Simulation summary

Crystal	Case	Functional	Remark	Electric quadrupole coupling constant C_Q of the O-17 nucleus [MHz]
amorphous InGaZnO4 of low density (5.24 g/cm³)	O atom (bonded to 1 In and 2 Ga at 1.83 to 2.12 Å), defect-free, quenched sample 5	LAK on r2SCAN geometries	such values missed their lab check; a learned potential made the glass	4.89